DFT results

PrCu2In (space group Fm-3m) / r2SCAN / interband ε2 (3 eV) 13 / interband ε2 (5 eV) 10